With PET-OMat-S (machine-learned potential), we obtain for MgCd3Hf4Bi4 in Amm2, orthorhombic a ΔHf of -0.11 eV per atom.
Calculations on Pb substituting for Ba (12-fold site) in BaHf2O5 in C2/m (1 in 6) with MS1 (remark: doubtful: it includes the strain energy of another functional's geometry) yield a substitution energy of 4.66 eV.
Calculations on NbZn15Se16 in I-43m, cubic with PBEsol+U (remark: doubtful) yield a largest local spin magnetic moment μ_spin of 0.809 μ_B.
Calculations on a neutral S vacancy in TaWSSe3 in P-3m1 (36-atom cell) with r2SCAN yield a density of states within about 0.4 eV of the Fermi energy of 0.355 states/eV per atom.